DFT results

crystal  system  method  remark  result
CH₃ adsorbed on Al/Ni-terminated NiAl(110) precovered with 3.0 (EtCp) per nm²  1.64 nm² cell  rev-vdW-DF2  this method missed its lab check on clean surfaces; the clean surface's cell may differ in width  change in adsorption energy from the clean surface (positive if weaker) 0.13 eV
β-Si₃N₄(10-10) with surface densities of 4.5 nm⁻² for NH₂ and 4.5 nm⁻² for NH  band of the antisymmetric Si-N stretch of NH bonded to two Si (one mode per cell) at the reacting site after the step N-H* + SiMe3(NMe2) → N-SiMe3* + HNMe2, 1.3 nm² cell  r2SCAN+rVV10  not checked against measurements; the product may have lower forms  infrared intensity (per cell, field normal to the surface) 150 km/mol